First-principles data

Formula; Symmetry; Case; Functional; Remark; Result; observed
corundum-type In2O3; R-3c; (0001) surface, 7.3 Å film; PBE+D3(BJ); -; ionization potential 6.69 eV; In2O3 (Ia-3): ionisation energy = 8.15 eV
hcp osmium; -; Ag_Os, 2.78% Ag doping, +1.5% biaxial strain in the (0001) plane; PBEsol; -; "lattice constant a 2.771 Å; unit-cell parameter c 4.289 Å; average bond length at the dopant site (12 nearest neighbors) 2.770 Å; relative change in volume per atom 0.290 %"; -
LiAuS; Fddd; neutral S_Au, 24-atom supercell; HSE06; -; "calculated largest spacing between adjacent energy levels near the Fermi level 1.739 eV; calculated highest occupied to lowest unoccupied eigenvalue gap 0.702 eV; net spin magnetic moment per cell 1 Bohr magnetons; largest local magnetic moment (spin contribution) 0.226 Bohr magnetons"; -
HfZrSe₄; P3̄m1; neutral V_Hf, 24-atom supercell; r²SCAN+rVV10; doubtful: the moment doesn't fit the electron count, so bands are partly filled on this k-mesh; "net spin magnetic moment per cell 2.525 Bohr magnetons; largest local magnetic moment (spin contribution) 0.272 Bohr magnetons"; -
Cs₂BrI(110) slab; P4/mmm; film thickness 12.4 Å; MACE-MPA-0 (machine-learned potential); -; surface formation energy 0.15 J/m2; -
vacancy-ordered double perovskite rubidium hexachlorostannate(IV); Fm3̄m; (111) slab, film thickness 17.5 Å; PBEsol; -; E_vac − E_CBM 4.30 eV; -
Ti3Sn; Cmcm; (001) surface, 9.4 Å film; PBEsol; -; "average nearest-neighbour interatomic distance 2.751 Å; film thickness t from the outermost nuclear positions 7.587 Å; minimum interatomic distance 2.716 Å"; -
anatase hafnium(IV) oxide; -; -; HSE06; -; calculated band gap 6.00 eV; HfO2 (monoclinic, P21/c): band gap = 5.7 eV
ZrGeHf₄O₁₂; I222; -; optB88-vdW; -; conduction-band effective mass 0.61 mₑ; -
ZrSnS2Se2; Pm; sheet, 1 layer; r2SCAN; -; work function Φ 6.12 eV; -
NaPSe₂; C2/m; neutral V_Se (5-fold site), 32-atom supercell; HSE06@PBE; -; calculated highest occupied to lowest unoccupied eigenvalue gap 0.646 eV; -
WCrSi₄; C2/m; Mn_Cr, site fraction 1/6; LDA; doubtful: it includes the strain energy of another functional's geometry; energy of substitution 0.18 eV; -
CuPt-ordered Ga₂PAs; -; -; PBE; -; "lattice constant a 3.980 Å; unit-cell parameter c 19.50 Å; D_calc 4.569 g cm⁻³; average nearest-neighbour interatomic distance 2.413 Å; minimum interatomic distance 2.388 Å"; -
orthorhombic stannous selenide; Pnma; two-dimensional crystal, 2-layer stack; optB86b-vdW; -; calculated minimum vertical band gap 0.949 eV; bulk SnSe (Pnma): smallest direct gap = 1.3 eV
SiGe; Pm; P substituting for Si (site 4 of 4), 1 in 16; PBE; -; energy of substitution 0.36 eV; -
BN; F-43m; (110) surface, 7.6 Å film; RPBE; doubtful: it includes the strain energy of another functional's geometry; surface formation energy 2.51 J/m2; -
NbMo5; -; (100) film, about 8 Å thick ({111} on the underlying cubic axes), with Re for the outermost Mo; PBE; doubtful: the average over energy may be far from the value at the Fermi level itself, and can even change the other way; density of states within about 0.2 eV of the Fermi energy 0.816 states/eV per atom; -
Sn₄Ge₃(001) slab; C2/m; film thickness 18.5 Å; PBE; -; "average nearest-neighbour interatomic distance 2.868 Å; film thickness t from the outermost nuclear positions 16.24 Å; minimum interatomic distance 2.737 Å"; -
InGaP₂(100) slab; Pmn2₁; film thickness 8.0 Å; PBEsol; -; ionization potential 5.46 eV; -
IrNiSi₄; C2/m; -; PET-OMat-S (machine-learned potential); -; cell volume per atom 14.5 Å³/atom; -
rock-salt magnesium monoxide(110) slab; -; film thickness 4.5 Å; r²SCAN+rVV10; doubtful: it includes the strain energy of another functional's geometry; surface formation energy 2.80 J/m2; MgO (Fm-3m): surface energy = 1.2 J/m² (single crystal, solid-vapour)
CoP2; P21/c; -; PBE; -; formation energy per atom -0.57 eV per atom; -
GeSb₂Se₂Te₂; R3̄m; -; r²SCAN+rVV10; doubtful: it includes the strain energy of another functional's geometry; formation energy per atom -0.02 eV per atom; -
LuScOs4; P63mc; -; WC; -; density of states within about 0.4 eV of the Fermi energy 0.908 states/eV per atom; -